Calculations on a germanium dopant on an indium site (GeIn) in tetragonal Au₂InAl₃ in P4̄m2, no. 115 (1 out of 4) with vdW-DF3-opt2 yield a DOS within ~0.4 eV of EF of 0.295 states/eV per atom.